First-principles data

* InGaZnO<sub>4</sub> in a low-density amorphous state at 5.24 g/cm³, Ga atom (neighbours O at 1.81, 1.84, 1.85 and 1.94 Å; nearest metal Zn at 2.93 Å), sample 7, generated by quenching, no defect introduced: r2SCAN meta-GGA (remark: not checked against measurements; a learned potential made the glass) initial-state gallium 1s core-electron binding energy minus its mean value in the film without defects 0.07 eV
* dried amorphous SiO<sub>2</sub> substrate with exposed, strained silicon sites and 1.4 × 10¹⁴ free OH groups per cm², surface O atom (bonded to Si, and to Si of the adsorbate; 0.1 Å below the adsorbate-free surface's top heavy atom) beside the adsorbed product of the step O-H* + SiMe3(NMe2) → O-SiMe3* + HNMe2, θ = 0.69 nm⁻²: r²SCAN on r²SCAN+rVV10 geometries (remark: one small patch, and a learned potential made the glass; the surface is metastable, as it has a lower form; the product may have lower forms) Bader charge on O in the ground state -1.64 e, Bader atomic charge q(O) in the core-hole final state, hole charge counted -0.91 e